Compound, Space group, Theory, Result
K4Pa3NpN8, R-3m, r²SCAN, density of states effective mass for electrons 7.0 m_0; effective density of states in the conduction band at 300 K 4.7e+20 cm^-3; splitting between the lowest CB and the next like-spin CB 0.05 eV; spin splitting between the conduction band edges 0.37 eV; hole effective mass 7.5 m_0; density-of-states mass md* for holes 3.2 m_0
BiMg2ScO6, R3, r²SCAN, density of states effective mass for electrons 0.61 m_0; effective density of states in the conduction band at 300 K 1.2e+19 cm^-3; energy separation between the two lowest conduction bands 3.40 eV; hole effective mass 4.5 m_0; density-of-states mass md* for holes 14 m_0; valence-band effective DOS at 300 K 1.3e+21 cm^-3
AgReO4 (silver perrhenate), Pmn2_1, r²SCAN, density of states effective mass for electrons 4.9 m_0; effective density of states in the conduction band at 300 K 2.7e+20 cm^-3; energy separation between the two lowest conduction bands 0.00 eV; hole effective mass 3.1 m_0; density-of-states mass md* for holes 3.1 m_0; valence-band effective DOS at 300 K 1.4e+20 cm^-3
Bi2O3 (bismuth oxide), Pm, r²SCAN, density of states effective mass for electrons 2.0 m_0; effective density of states in the conduction band at 300 K 7.3e+19 cm^-3; energy separation between the two lowest conduction bands 1.81 eV; hole effective mass 2.1 m_0; density-of-states mass md* for holes 2.1 m_0; valence-band effective DOS at 300 K 7.8e+19 cm^-3